Relaxed structures from a DFT study of an Al vacancy near the interface of pseudomorphic Al0.5Ga0.5N on GaN(0001)

They can include metastable forms and reference structures, such as a clean host or a free molecule. Learned potentials proposed many of the starting structures, and made any amorphous part.

A periodic cell (Al79Ga240N320, charge +3), relaxed in HSE06:
639
Lattice="12.7344 11.0283 0 -12.7344 11.0283 0 0 0 25.6158" pbc="T T T"
N 0 1.839 0.724
N -4.781 4.596 0.685
N -1.592 4.596 0.73
N 1.587 4.592 0.68
N 4.768 4.594 0.726
N -6.375 7.355 0.683
N -3.187 7.355 0.729
N -0.006 7.351 0.686
N 3.181 7.353 0.732
N 6.359 7.35 0.685
N -11.146 10.115 0.723
N -7.969 10.113 0.677
N -4.781 10.112 0.728
N -1.599 10.109 0.682
N 1.589 10.111 0.727
N 4.769 10.108 0.683
N 7.957 10.11 0.729
N 11.137 10.11 0.683
N -9.562 12.865 0.677
N -6.377 12.867 0.724
N -3.194 12.865 0.681
N -0.004 12.868 0.725
N 3.177 12.866 0.681
N 6.366 12.868 0.728
N 9.547 12.865 0.685
N -4.786 15.621 0.684
N -1.596 15.625 0.725
N 1.585 15.624 0.68
N 4.773 15.626 0.726
N -3.187 18.381 0.728
N -0.007 18.382 0.682
N 3.18 18.386 0.726
Ga -3.193 3.674 1.341
Ga 3.172 3.672 1.343
Ga -4.785 6.432 1.34
Ga 1.582 6.43 1.341
Ga -6.379 9.189 1.339
Ga -0.009 9.19 1.339
Ga 6.357 9.188 1.34
Ga -7.972 11.946 1.343
Ga -1.602 11.946 1.336
Ga 4.766 11.946 1.338
Ga 11.134 11.945 1.342
Ga 1.593 11.952 1.35
Ga -3.194 14.702 1.337
Ga 0.001 14.707 1.349
Ga 3.174 14.702 1.337
Ga -4.785 17.459 1.34
Ga 1.582 17.458 1.338
Ga -0.01 20.216 1.341
Ga 0.002 3.679 1.356
Ga -1.591 6.438 1.354
Ga 4.776 6.436 1.355
Ga -9.551 9.195 1.353
Ga -3.183 9.195 1.352
Ga 3.184 9.196 1.353
Ga 9.55 9.193 1.353
Ga -11.143 11.951 1.359
Ga -4.777 11.952 1.352
Ga 7.959 11.951 1.353
Ga -6.369 14.707 1.354
Ga 6.368 14.708 1.353
Ga -1.592 17.464 1.351
Ga 4.776 17.465 1.351
N -3.186 3.675 3.299
N 0.002 3.676 3.311
N 3.179 3.672 3.303
N -4.779 6.432 3.298
N -1.592 6.434 3.307
N 1.588 6.429 3.301
N 4.775 6.432 3.309
N -9.552 9.194 3.307
N -6.374 9.191 3.297
N -3.184 9.192 3.304
N -0.004 9.189 3.297
N 3.184 9.191 3.306
N 6.364 9.189 3.298
N 9.552 9.192 3.305
N -11.142 11.949 3.311
N -7.966 11.948 3.301
N -4.779 11.95 3.306
N -1.596 11.947 3.295
N 1.592 11.949 3.303
N 4.773 11.946 3.296
N 7.961 11.949 3.306
N 11.142 11.948 3.3
N -6.37 14.704 3.309
N -3.188 14.704 3.295
N 0 14.706 3.302
N 3.18 14.703 3.294
N 6.368 14.705 3.305
N -4.779 17.461 3.297
N -1.592 17.463 3.304
N 1.588 17.461 3.295
N 4.775 17.463 3.303
N -0.002 20.219 3.298
Ga -0.002 1.837 3.941
Ga -4.776 4.595 3.936
Ga -1.595 4.595 3.934
Ga 1.592 4.595 3.943
Ga 4.771 4.594 3.938
Ga -6.369 7.352 3.933
Ga -3.186 7.352 3.932
Ga -0.001 7.353 3.936
Ga 3.181 7.353 3.932
Ga 6.367 7.354 3.936
Ga -11.146 10.109 3.938
Ga -7.96 10.111 3.94
Ga -4.778 10.108 3.929
Ga -1.592 10.111 3.933
Ga 1.589 10.11 3.931
Ga 4.775 10.111 3.936
Ga 7.957 10.109 3.933
Ga 11.141 10.11 3.936
Ga -9.552 12.867 3.946
Ga -6.372 12.865 3.937
Ga -3.184 12.867 3.932
Ga -0.002 12.866 3.929
Ga 3.183 12.867 3.933
Ga 6.365 12.866 3.933
Ga 9.55 12.867 3.938
Ga -4.775 15.625 3.933
Ga -1.594 15.623 3.93
Ga 1.591 15.623 3.933
Ga 4.773 15.622 3.931
Ga -3.186 18.38 3.932
Ga -0.001 18.38 3.934
Ga 3.181 18.378 3.93
N 0.004 1.835 5.905
N -4.772 4.593 5.895
N -1.591 4.593 5.895
N 1.596 4.593 5.907
N 4.771 4.593 5.904
N -6.366 7.35 5.891
N -3.182 7.35 5.892
N 0.001 7.351 5.895
N 3.183 7.353 5.893
N 6.369 7.353 5.894
N -11.143 10.112 5.902
N -7.958 10.112 5.902
N -4.774 10.107 5.889
N -1.591 10.109 5.891
N 1.593 10.109 5.89
N 4.777 10.11 5.893
N 7.961 10.11 5.893
N 11.143 10.109 5.894
N -9.55 12.866 5.911
N -6.37 12.864 5.901
N -3.182 12.866 5.89
N 0.001 12.866 5.888
N 3.186 12.866 5.891
N 6.37 12.865 5.892
N 9.554 12.866 5.896
N -4.774 15.624 5.892
N -1.591 15.623 5.888
N 1.593 15.622 5.889
N 4.777 15.621 5.889
N -3.183 18.381 5.891
N 0.001 18.38 5.891
N 3.184 18.378 5.888
Ga -3.182 3.674 6.527
Ga -0.003 3.676 6.525
Ga 3.184 3.674 6.539
Ga -4.773 6.43 6.521
Ga -1.591 6.432 6.524
Ga 1.593 6.437 6.522
Ga 4.776 6.438 6.52
Ga -9.551 9.183 6.518
Ga -6.362 9.186 6.517
Ga -3.181 9.188 6.519
Ga 0.002 9.192 6.52
Ga 3.185 9.193 6.521
Ga 6.37 9.193 6.522
Ga 9.551 9.19 6.525
Ga -11.14 11.946 6.538
Ga -7.96 11.947 6.535
Ga -4.77 11.944 6.517
Ga -1.588 11.948 6.518
Ga 1.593 11.948 6.52
Ga 4.778 11.948 6.522
Ga 7.96 11.947 6.525
Ga 11.141 11.944 6.525
Ga -6.363 14.706 6.519
Ga -3.18 14.705 6.519
Ga 0.002 14.703 6.519
Ga 3.185 14.703 6.52
Ga 6.368 14.702 6.522
Ga -4.773 17.463 6.521
Ga -1.591 17.46 6.52
Ga 1.592 17.458 6.519
Ga 4.776 17.457 6.519
Ga -0.003 20.215 6.522
N -3.177 3.672 8.49
N 0 3.675 8.491
N 3.186 3.668 8.525
N -4.769 6.428 8.481
N -1.588 6.43 8.489
N 1.595 6.437 8.485
N 4.779 6.439 8.484
N -9.548 9.181 8.48
N -6.358 9.184 8.477
N -3.179 9.187 8.482
N 0.004 9.191 8.48
N 3.188 9.192 8.484
N 6.373 9.194 8.483
N 9.556 9.192 8.489
N -11.133 11.948 8.523
N -7.961 11.949 8.519
N -4.767 11.943 8.48
N -1.586 11.947 8.478
N 1.596 11.947 8.481
N 4.781 11.948 8.482
N 7.966 11.948 8.489
N 11.146 11.945 8.487
N -6.36 14.707 8.484
N -3.179 14.704 8.479
N 0.003 14.703 8.48
N 3.187 14.703 8.479
N 6.372 14.701 8.485
N -4.771 17.464 8.482
N -1.59 17.459 8.482
N 1.594 17.458 8.478
N 4.78 17.456 8.481
N -0.002 20.215 8.482
Ga -0.011 1.84 9.11
Ga -4.771 4.591 9.111
Ga -1.594 4.595 9.12
Ga 1.581 4.606 9.104
Ga 4.792 4.607 9.099
Ga -6.361 7.343 9.105
Ga -3.182 7.349 9.111
Ga 0.001 7.359 9.108
Ga 3.186 7.359 9.11
Ga 6.377 7.36 9.107
Ga -11.143 10.086 9.103
Ga -7.952 10.087 9.094
Ga -4.769 10.104 9.107
Ga -1.586 10.111 9.106
Ga 1.595 10.112 9.11
Ga 4.781 10.113 9.109
Ga 7.964 10.11 9.117
Ga 11.146 10.109 9.119
Ga -9.547 12.863 9.142
Ga -6.347 12.87 9.096
Ga -3.172 12.867 9.104
Ga 0.005 12.866 9.109
Ga 3.189 12.866 9.109
Ga 6.371 12.864 9.115
Ga 9.556 12.863 9.12
Ga -4.762 15.629 9.105
Ga -1.586 15.621 9.109
Ga 1.597 15.62 9.108
Ga 4.778 15.617 9.111
Ga -3.178 18.381 9.113
Ga 0.003 18.373 9.108
Ga 3.186 18.366 9.109
N -0.012 1.841 11.081
N -4.764 4.588 11.073
N -1.585 4.59 11.093
N 1.577 4.613 11.076
N 4.796 4.613 11.071
N -6.357 7.338 11.067
N -3.181 7.347 11.076
N 0.001 7.361 11.071
N 3.186 7.355 11.078
N 6.381 7.362 11.07
N -11.144 10.075 11.064
N -7.944 10.079 11.056
N -4.771 10.104 11.074
N -1.586 10.112 11.067
N 1.594 10.11 11.074
N 4.785 10.112 11.071
N 7.968 10.111 11.082
N 11.154 10.116 11.085
N -6.337 12.872 11.066
N -3.168 12.869 11.066
N 0.006 12.864 11.072
N 3.194 12.865 11.069
N 6.376 12.861 11.08
N 9.566 12.863 11.089
N -4.764 15.629 11.069
N -1.588 15.618 11.072
N 1.6 15.619 11.068
N 4.78 15.613 11.074
N -3.177 18.382 11.077
N 0.006 18.37 11.067
N 3.187 18.366 11.07
N -9.541 12.864 11.245
Ga 3.187 3.766 11.647
Ga -7.87 11.891 11.639
Ga -3.183 3.671 11.716
Ga -0.001 3.672 11.716
Ga -4.769 6.421 11.705
Ga -1.587 6.437 11.697
Ga 1.586 6.459 11.705
Ga 4.792 6.462 11.692
Ga -9.545 9.167 11.696
Ga -6.349 9.163 11.701
Ga -3.171 9.188 11.692
Ga 0.002 9.199 11.705
Ga 3.192 9.203 11.695
Ga 6.375 9.199 11.708
Ga 9.56 9.191 11.705
Ga -11.215 11.882 11.659
Ga -4.741 11.941 11.688
Ga -1.58 11.947 11.704
Ga 4.78 11.948 11.709
Ga 7.968 11.948 11.708
Ga 11.142 11.943 11.736
Ga 1.602 11.951 11.695
Ga -6.345 14.713 11.687
Ga -3.174 14.704 11.704
Ga 0.009 14.703 11.695
Ga 3.187 14.699 11.708
Ga 6.374 14.7 11.699
Ga 4.782 17.449 11.695
Ga -4.766 17.466 11.706
Ga -1.585 17.456 11.697
Ga 1.594 17.45 11.71
Ga -0.008 20.192 11.72
N -9.501 9.194 13.639
N -11.11 11.928 13.648
Al -9.536 12.857 13.579
N -3.2 3.654 13.692
N 0.048 3.675 13.7
N 3.16 3.679 13.676
N -4.794 6.407 13.678
N -1.553 6.448 13.659
N 1.566 6.424 13.682
N 4.813 6.459 13.656
N -6.384 9.161 13.675
N -3.146 9.206 13.653
N -0.026 9.179 13.677
N 3.222 9.215 13.655
N 6.348 9.18 13.68
N 9.595 9.213 13.665
N -7.953 11.912 13.662
N -1.615 11.931 13.675
N 4.758 11.932 13.68
N 11.168 11.944 13.741
N -4.735 11.961 13.652
N 1.63 11.966 13.654
N 8.017 11.968 13.669
N -6.333 14.722 13.655
N -3.213 14.685 13.676
N 0.034 14.719 13.653
N 3.16 14.683 13.678
N 6.41 14.716 13.656
N -4.8 17.446 13.679
N 1.568 17.438 13.68
N -1.56 17.471 13.652
N 4.816 17.466 13.651
N -0.03 20.188 13.676
Al 1.59 4.614 14.242
Ga 4.797 4.612 14.239
Al -6.361 7.332 14.245
Al -0.004 7.366 14.249
Al 6.382 7.365 14.25
Al -7.955 10.079 14.226
Ga -6.341 12.871 14.235
Al -3.169 12.868 14.247
Ga 0.08 1.822 14.307
Al -4.771 4.587 14.259
Ga -1.592 4.6 14.267
Ga -3.18 7.353 14.264
Ga 3.192 7.371 14.261
Ga -11.125 10.066 14.337
Ga -4.764 10.102 14.258
Al -1.588 10.114 14.252
Ga 1.599 10.119 14.268
Al 4.785 10.116 14.257
Ga 7.975 10.113 14.275
Al 11.163 10.098 14.271
Ga 0.011 12.868 14.267
Al 3.191 12.865 14.257
Ga 6.383 12.865 14.271
Al 9.575 12.866 14.275
Al -4.763 15.629 14.252
Ga -1.583 15.621 14.267
Al 1.597 15.616 14.257
Ga 4.785 15.612 14.268
Ga -3.169 18.382 14.268
Al 0.002 18.367 14.263
Ga 3.194 18.366 14.272
N -6.389 7.305 16.148
N 6.352 7.349 16.149
N -7.983 10.051 16.136
N -3.208 12.851 16.147
N -4.797 4.566 16.16
N -1.571 4.629 16.233
N 1.544 4.632 16.153
N 4.811 4.631 16.215
N -3.162 7.377 16.227
N -0.049 7.358 16.152
N 3.219 7.384 16.229
N -11.107 9.925 16.201
N -4.753 10.126 16.227
N -1.63 10.099 16.152
N 1.622 10.13 16.23
N 4.753 10.095 16.156
N 8.003 10.128 16.237
N 11.124 10.084 16.175
N 3.159 12.842 16.155
N 9.566 12.847 16.179
N -6.333 12.886 16.213
N 0.032 12.88 16.228
N 6.415 12.876 16.232
N -4.817 15.602 16.153
N -1.572 15.622 16.229
N 1.562 15.59 16.156
N 4.817 15.615 16.229
N -0.055 18.31 16.158
N 3.244 18.344 16.233
N -3.155 18.391 16.231
N 0.158 1.876 16.413
Ga -3.197 3.672 16.816
Al -0.017 3.814 16.848
Ga -4.774 6.412 16.801
Al -1.603 6.467 16.797
Ga 1.561 6.536 16.808
Al 4.809 6.505 16.793
Al -9.58 9.146 16.766
Ga -6.337 9.117 16.794
Al -3.174 9.197 16.793
Ga -0.015 9.217 16.801
Al 3.195 9.22 16.796
Ga 6.369 9.205 16.802
Al 9.559 9.18 16.8
Al -4.715 11.943 16.788
Ga -1.588 11.948 16.798
Ga 4.774 11.948 16.8
Al 7.973 11.947 16.8
Al 1.602 11.956 16.794
Al -6.351 14.718 16.801
Ga -3.191 14.698 16.797
Al 0.005 14.702 16.792
Ga 3.177 14.692 16.797
Al 6.379 14.695 16.797
Al -1.597 17.441 16.791
Ga 1.582 17.443 16.782
Al 4.792 17.427 16.789
Ga -4.778 17.46 16.799
Ga 0.025 20.181 16.762
Ga 3.159 4.066 16.9
Ga -7.655 11.726 16.876
Ga 11.112 11.884 16.861
N 1.395 1.623 17.013
N 1.466 1.43 18.256
N 3.152 3.728 18.748
N -0.007 3.781 18.716
N -1.573 6.486 18.689
N 4.807 6.47 18.682
N -9.512 9.187 18.682
N -3.163 9.224 18.687
N 3.215 9.22 18.689
N 9.577 9.203 18.696
N -8.026 11.931 18.712
N -4.763 11.971 18.679
N 1.621 11.971 18.689
N 7.981 11.966 18.693
N -6.346 14.73 18.686
N 0.025 14.721 18.689
N 6.402 14.72 18.692
N -1.586 17.458 18.689
N 4.822 17.465 18.688
N -3.224 3.666 18.771
N -4.81 6.42 18.76
N 1.552 6.445 18.758
N -6.414 9.176 18.75
N -0.04 9.188 18.758
N 6.333 9.178 18.76
N -1.635 11.934 18.756
N 4.739 11.932 18.759
N 11.063 11.919 18.792
N -3.231 14.68 18.756
N 3.15 14.685 18.759
N -4.819 17.442 18.758
N 1.553 17.437 18.756
N -0.07 20.167 18.755
Al -9.53 12.942 19.244
Ga -0.164 1.943 19.344
Al -4.797 4.598 19.34
Al -6.375 7.341 19.337
Ga -3.193 7.379 19.34
Al -0.023 7.379 19.342
Ga 3.191 7.385 19.344
Al 6.365 7.366 19.337
Al -7.979 10.075 19.349
Ga -4.774 10.116 19.336
Al -1.606 10.117 19.334
Ga 1.595 10.126 19.336
Al 4.767 10.115 19.334
Ga 7.96 10.115 19.339
Al -3.192 12.865 19.334
Ga 0.004 12.871 19.333
Al 3.173 12.863 19.332
Ga 6.363 12.87 19.338
Al -4.776 15.628 19.334
Ga -1.594 15.609 19.335
Al 1.58 15.606 19.328
Ga 4.784 15.608 19.336
Al -0.041 18.316 19.327
Ga 3.208 18.312 19.331
Ga -3.187 18.378 19.338
Ga -1.64 4.662 19.361
Al 1.545 4.652 19.373
Ga 4.824 4.651 19.365
Ga -11.155 9.755 19.395
Al 11.11 10.087 19.355
Ga -6.336 12.9 19.352
Al 9.495 12.873 19.353
N -9.628 12.841 21.115
N -4.82 4.581 21.227
N 1.546 4.587 21.234
N -6.412 7.338 21.223
N -0.044 7.338 21.227
N 6.323 7.332 21.224
N -8.006 10.095 21.216
N -1.638 10.093 21.222
N 4.734 10.091 21.224
N 11.095 10.087 21.234
N -3.236 12.845 21.22
N 3.142 12.847 21.222
N 9.504 12.853 21.235
N -4.824 15.601 21.221
N 1.549 15.602 21.22
N -0.045 18.356 21.218
N 0.019 1.863 21.257
N -1.577 4.625 21.305
N 4.793 4.614 21.297
N -3.164 7.378 21.295
N 3.208 7.374 21.294
N -11.124 10.126 21.255
N -4.759 10.132 21.288
N 1.615 10.129 21.293
N 7.982 10.128 21.296
N -6.362 12.885 21.285
N 0.02 12.883 21.291
N 6.391 12.886 21.295
N -1.573 15.636 21.292
N 4.799 15.641 21.293
N -3.164 18.395 21.295
N 3.206 18.398 21.285
Al -11.157 11.956 21.84
Ga -3.212 3.678 21.882
Al -0.011 3.697 21.877
Ga 3.156 3.675 21.859
Ga -4.793 6.431 21.873
Al 4.773 6.449 21.88
Al -1.598 6.452 21.881
Ga 1.573 6.451 21.883
Al -9.536 9.181 21.879
Ga -6.378 9.183 21.873
Al -3.185 9.2 21.872
Ga -0.018 9.196 21.871
Al 3.183 9.203 21.872
Ga 6.347 9.188 21.872
Al 9.537 9.188 21.877
Ga -7.994 11.944 21.851
Al -4.779 11.95 21.872
Ga -1.611 11.945 21.868
Ga 4.757 11.944 21.87
Ga 11.107 11.937 21.876
Al 1.59 11.953 21.868
Al 7.949 11.95 21.877
Al -6.367 14.713 21.878
Ga -3.203 14.697 21.87
Al -0.002 14.704 21.867
Ga 3.166 14.696 21.867
Al 6.364 14.708 21.873
Ga 1.572 17.445 21.869
Ga -4.796 17.455 21.872
Al -1.601 17.455 21.871
Al 4.778 17.459 21.872
Ga -0.05 20.194 21.886
N -11.115 11.968 23.725
N 3.139 3.648 23.803
N -3.224 3.66 23.829
N 0.027 3.695 23.757
N -4.817 6.418 23.824
N 1.551 6.415 23.827
N -1.564 6.458 23.767
N 4.802 6.452 23.765
N -9.527 9.214 23.754
N -6.413 9.176 23.82
N -3.159 9.215 23.761
N -0.042 9.174 23.823
N 3.212 9.211 23.762
N 6.327 9.17 23.824
N 9.579 9.21 23.764
N -8.014 11.934 23.798
N -1.636 11.93 23.82
N 4.736 11.929 23.823
N 11.106 11.93 23.82
N -4.755 11.971 23.758
N 1.62 11.969 23.759
N 7.989 11.968 23.765
N -6.342 14.724 23.76
N -3.227 14.686 23.821
N 0.028 14.726 23.758
N 3.144 14.686 23.82
N 6.397 14.727 23.762
N -4.818 17.441 23.823
N 1.552 17.443 23.819
N -1.563 17.482 23.759
N 4.803 17.485 23.759
N -0.038 20.201 23.822
Ga -0.001 1.843 24.396
Al -4.789 4.596 24.408
Ga -1.596 4.603 24.401
Al 1.58 4.594 24.403
Ga 4.772 4.598 24.397
Al -6.379 7.352 24.405
Ga -3.187 7.36 24.399
Al -0.011 7.356 24.41
Ga 3.183 7.361 24.403
Al 6.357 7.351 24.407
Ga -11.145 10.116 24.396
Al -7.972 10.111 24.401
Ga -4.778 10.115 24.398
Al -1.603 10.111 24.403
Ga 1.591 10.116 24.396
Al 4.765 10.109 24.405
Ga 7.956 10.113 24.399
Al 11.128 10.108 24.408
Al -9.568 12.864 24.402
Ga -6.374 12.871 24.394
Al -3.196 12.866 24.403
Ga -0.001 12.87 24.393
Al 3.173 12.865 24.402
Ga 6.365 12.871 24.398
Al 9.538 12.867 24.408
Al -4.786 15.622 24.406
Ga -1.592 15.625 24.394
Al 1.582 15.619 24.401
Ga 4.774 15.626 24.395
Ga -3.185 18.382 24.398
Al -0.01 18.373 24.406
Ga 3.182 18.38 24.397
